Computed values

Within RPBE//rev-vdW-DF2, the reaction Al(CH3)2Cl* → Al(CH3)Cl* + CH3* on Al/Sc-terminated Al3Sc(111) precovered with 5.2 I per nm² (1.16 nm² cell) (remark: the layer rearranges into a higher form than its reference, and a lower one may exist) is found to have an energy of the transition state less that on the clean surface, both relative to the gas of 1.46 eV. HCHO* → CH2* + O* over Mo(110) carrying 1.1 PhMe/nm² (1.75 nm² cell) was studied in r2SCAN+rVV10//rev-vdW-DF2 (remark: the same calculation in rev-vdW-DF2 missed its lab check on clean surfaces' barriers; the clean surface's cell may differ in width), where its energy of the transition state less that on the clean surface, both relative to the gas equals -0.02 eV. Within RPBE//rev-vdW-DF2, the reaction CH3CH2OH* → CH3CH2O* + H* on Ru(0001) precovered with 1.3 cod per nm² (1.59 nm² cell, cod: 1,5-cyclooctadiene) (remark: it binds differently on the clean surface; the clean surface's cell may differ in width) is found to have an energy of the transition state less that on the clean surface, both relative to the gas of 0.06 eV. the reaction Al(C2H5)3* → Al(C2H5)2* + C2H5* on Al-terminated RuAl(100) precovered with 1.9 dmbd per nm² (1.61 nm² cell, dmbd: 2,3-dimethylbutadiene) was studied in optB88-vdW//rev-vdW-DF2 (remark: the same calculation in rev-vdW-DF2 missed its lab check on clean surfaces' barriers; the layer rearranges into a higher form than its reference, and a lower one may exist; the clean surface's cell may differ in width), where its energy of the transition state less that on the clean surface, both relative to the gas equals 1.37 eV.